Task: estimate the PBE result for ZrAgZnC2 [I-4m2].
Answer: wavenumber of the lowest-lying optical phonon at the Brillouin zone centre (negative if imaginary) 30.79 cm^-1